formula, case, functional, remark, initial-state part of the Hf 4f7/2 shift (relative to the substrate's own line) [eV]
"hydroxylated monoclinic HfO2(-111), with 2.3 terminal OH and 2.3 bridging OH per nm²", "surface Hf atom (bonded to 6 O, and to N of the adsorbate; 1.5 Å below the adsorbate-free surface's top heavy atom; one of 2 alike) beside intact adsorbed Al(NMe2)3, coverage 0.76 per nm²", r2SCAN ΔSCF on r2SCAN+rVV10 geometries, "its lab check passed, but had no case like this; less sure for a transition metal in a compound", -0.01